Calculated properties

In2AlP2Sb (No. 44) by CHGNet 0.3.0 (machine-learned potential) -> volume 27.0 Å³ per atom
Ru3Ir (No. 44) by PET-OMAD-S (machine-learned potential) -> volume 13.5 Å³ per atom